Computed values

trigonal Sn2Zr3HfN2 in P3m1
functional: r²SCAN
remark: doubtful
density of states within about 0.4 eV of the Fermi level: 0.457 states/eV per atom

Heusler InAu2Zr in Fm-3m, Pt_Au defect, 1 in 16
functional: r²SCAN
lattice constant a: 6.759 Å
mean distance from the doped site to its 8 nearest neighbours: 2.872 Å
change in volume per atom: -0.450 %

SrLa4Se5 in I4/mmm, (100) surface, 8.5 Å film
functional: vdW-DF3-opt1
remark: doubtful: it includes the strain energy of another functional's geometry
surface energy: 1.05 J/m2

tetragonal Pt2NbMg(110) surface in P4/mmm, 8.1 Å film
functional: HSE
calculated band gap: 0.00 eV

monoclinic AlGaSe3 in C2/m
functional: MACE-MPA-0+D3(BJ) (machine-learned potential)
remark: without LO-TO splitting
top optical phonon: 348 cm-1

tetragonal Zn3Mg2S5(100) surface in I-4m2, 7.7 Å film
functional: GAM
remark: doubtful: it includes the strain energy of another functional's geometry
surface energy: 0.48 J/m2

tetragonal AlGa3Pd4La2 in P-4m2, neutral V_Pd defect (site 3 of 3), 30-atom cell, from the pure elements
functional: HSE
remark: doubtful: it includes the strain energy of another functional's geometry
defect formation energy: 2.43 eV

orthorhombic Ba3Ge4 in Immm
functional: PET-MAD-S 1.6 (machine-learned potential)
remark: without LO-TO splitting
top optical phonon: 230 cm-1

A15 IrCr3
functional: PBEsol+DMFT
largest lasting moment of a d shell in the paramagnet: 0.466 μB
largest instantaneous moment of a d shell: 2.061 μB

orthorhombic PdCs2SeTe in Imm2, neutral Cs_i defect, 35-atom cell, from the pure elements
functional: r²SCAN
defect formation energy: 1.22 eV

orthorhombic RuTi2(001) surface in Cmcm, 11.0 Å film
functional: GGA-PBEsol
surface energy: 2.43 J/m2

monoclinic dithallium tritelluride(010) surface in C2/c, 6.5 Å film
functional: MACE-MPA-0 (machine-learned potential)
surface energy: 0.13 J/m2

trigonal Hf6CN in P-31c, Pb_Hf defect, 1 in 24
functional: optB88-vdW
density of states within about 0.4 eV of the Fermi level: 0.654 states/eV per atom

corundum-type V2O3 in R-3c
functional: PBEsol+DMFT
largest lasting moment of a d shell in the paramagnet: 1.640 μB
largest instantaneous moment of a d shell: 2.065 μB
mass enhancement of the quasiparticles: 4.968

ZrTa2SiC4 in P3m1
functional: GGA-PBEsol
remark: without LO-TO splitting
top optical phonon: 701 cm-1

orthorhombic Au2PdMg8(001) surface in Immm, 18.7 Å film
functional: LDA
density of states within about 0.2 eV of the Fermi level: 0.397 states/eV per atom